Simulation summary

a-TiSi2O6, one HCl molecule, min.-energy site, 1 cell, d(center–nearest atom) = 3.12 Å in pristine glass, min. contact d(H···O) = 2.18 Å by r2SCAN on r2SCAN+rVV10 geometries (remark: not checked against measurements; a learned potential made the glass; bonds of the glass change; for the intact gas, which may also react with the glass; counted from a lower form of the glass) → dissolution energy (referenced to the free gas, negative if favorable) -0.16 eV
amorphous Ga2O3, Ga atom (bonded to 4 O; 3.90 Å from the defect) at an O vacancy (charge 0; the missing O was bonded to 3 Ga; nearest metals Ga at 1.6 Å, Ga at 1.7 Å, Ga at 1.8 Å, Ga at 3.2 Å and Ga at 3.4 Å) by r²SCAN (remark: not checked against measurements; a learned potential made the glass; with the core hole its sign may differ) → initial-state ΔBE(Ga 1s) vs. the Ga mean in the defect-free film -0.03 eV, initial-state ΔBE(Ga 1s) vs. the same atom without the defect -0.06 eV
HfO2 in Pca21, Si on Hf's site next to Ta on Hf's site, charge -2, spin 1/2, about C1 symmetry, nucleus: Hf with 7 O at 2.03 to 2.25 Å, 3.48 Å from the atom with the most spin by PBEsol on HSE06 geometries (remark: hardly checked against measurements for such a metal; the electron may be partly the host's own; the isotropic part lacks core polarization) → A_iso(¹⁷⁷Hf) 11.0 MHz, dipolar ¹⁷⁷Hf hyperfine coupling constant T (A∥ = a_iso + 2T) 0.34 MHz
pristine (0001) facet of Co, ordered monolayer of the thiol C12H10S (R-SH → RS* + ½ H2, R = biphenyl-4-yl), packing density 3.17 molecules/nm², 1 per supercell by BEEF-vdW on rev-vdW-DF2 geometries (remark: not checked against measurements; uncertain by about 0.2 μB) → adsorbate-induced shift in the spin moment of the FM slab -0.6 μB per molecule